First-principles data

According to DFT-HSE06, a gold dopant on an aluminum site in tetragonal ordered In₀.₅Al₀.₅P in #115 (remark: this charge state isn't settled) has an Au–P nearest-neighbour bond length for charge +1 of 2.38 angstrom, a Δr(Au) from the lattice site, q = +1 of 0.17 angstrom, an Au–P nearest-neighbour bond length for charge 0 of 2.43 angstrom, a Δr(Au) from the lattice site, q = 0 of 0.03 angstrom, an Au–P nearest-neighbour bond length for charge -1 of 2.44 angstrom and a Δr(Au) from the lattice site, q = -1 of 0.04 angstrom.